We ran LAK on r2SCAN geometries on crystalline ZnTe (F-43m) containing 6.25 Ga_Zn impurities per hundred Zn sites (1.1×10²¹ cm⁻³) (without spin-orbit coupling, r2SCAN+rVV10 cell size and shape kept as before doping, periodically spaced neutral dopants) (remark: not checked against measurements; its carriers are neither clearly free nor bound) and found that its mean energy of the minority-spin Ga s level in the conduction band (above the valence band edge) is 2.22 eV, its bottom of the minority-spin Ga s level in the conduction band (above the valence band edge) is 1.92 eV, its top of the minority-spin Ga s level in the conduction band (above the valence band edge) is 2.32 eV, its filling of the minority-spin Ga s level in the conduction band is 0.0 % and its share on Ga of the minority-spin Ga s level in the conduction band is 31 %.